First-principles data

| Formula | Symmetry | System | Method | Remark | Result |
|---|---|---|---|---|---|
| monoclinic Fe6 Ir1 Sn1 | C2/m, #12 | - | HSE06 | - | magnetic moment per atom 2.38 μ_B/atom |
| triclinic Hg2 Mg1 S1 Te2 | P1, #1 | - | PET-OMat-S+D3(BJ) (machine-learned potential) | - | arithmetic mean of the Voigt and Reuss shear moduli 12.50 GPa; Young's modulus E in the Hill approximation 34.16 GPa; ν_VRH 0.366; longitudinal acoustic velocity (polycrystalline average) 3.043 km s⁻¹; aggregate shear-wave velocity VS 1.398 km s⁻¹; Debye temperature ΘD from the average sound velocity 149.6 K |
| tetragonal Na2 O4 P1 Tl1 | I-42m, #121 | (100) facet, 8.4 Å thick film | PBEsol | - | calculated bandgap energy 2.19 eV |
| rhombohedral Er1 K1 S2 | R-3m, #166 | - | TASK | - | max. atomic spin moment ms 2.773 Bohr magnetons |
| monoclinic Cu4 K2 Se9 Y4 | C2/m, #12 | neutral Se vacancy (VSe) (site 2 of 5), cell size N_atoms = 38 | r2SCAN | - | largest displacement magnitude among host-lattice atoms 1.297 Å |
| hexagonal ordered Sc2CS0.5Se0.5 | P-6m2, #187 | (11-20) facet, 5.2 Å thick film | HSE06 | - | calculated bandgap energy 1.20 eV |
| Y3Ir2Pd | Cmmm | neutral Ir vacancy, 24-atom cell, from the pure elements | optB88-vdW | doubtful: it includes the strain energy of another functional's geometry | E_form 1.60 eV |
| HfMnInS3 | Cmcm | neutral S vacancy (4-fold site), 36-atom cell | r2SCAN+rVV10 | not the ground state | electronic density of states near the Fermi level (within about 0.4 eV) 0.276 states/eV per atom; near-EF spin polarization -68.69 %; M_tot per cell 22.54 Bohr magnetons; max. atomic spin moment ms 3.963 Bohr magnetons |